First-principles data

DFT (r2SCAN) gives SrPd(PO4)2 in P-3 a conduction-band effective mass of 19.00 m₀.
r2SCAN+rVV10 predicts that Ba3Sn2P4 in P21/c has a conduction-band effective mass of 0.72 m₀.